Calculated properties

With DFT-PBEsol, we obtain for monoclinic TaCd2N3 (No. 12) a unit cell dimension a of 5.607 angstrom, a b-axis lattice constant of 9.750 angstrom, a cell length c of 5.765 angstrom, a mass per unit volume of 9.998 g/cm³, a mean nearest-neighbour (NN) spacing of 2.173 angstrom and a lattice angle β of the conventional cell of 109.3 degrees.